DFT results

Within DFT-r2SCAN, a neutral Te vacancy in Ir2AuTe4 (Fd-3m) (56-atom cell) is found to have a mean outward NN displacement Δr around the defect of 0.177 Å and a largest displacement of a host atom of 0.453 Å.